Calculated properties

alpha-GeTe [R3m], interstitial Si by DFT-HSE06 -> closest silicon–germanium distance, charge state +2 2.48 angstrom, closest silicon–tellurium distance, charge state -1 2.44 angstrom, closest silicon–tellurium distance, charge state -2 2.44 angstrom
Ge, interstitial Si atom (Si_{i}) by DFT-HSE06 -> closest silicon–germanium distance, charge state 0 2.37 angstrom